compound	symmetry	functional	magnetic moment per atom [μB/atom]
LiSrP	P63/mmc	HSE06	0.00
CdNa3O16Rh8	#6	r2SCAN	0.11
CuInTe2	I-42d	HSE06+D3	0.00
K2W2O7 (potassium ditungstate)	#14	r2SCAN	0.00